DFT results

Within DFT-r2SCAN, orthorhombic Zr₄GaC₂ (Cmcm, No. 63) is found to have a real relative permittivity (n² − k²) at 633 nm of 5.3 and an ε2 at 633 nm of 14.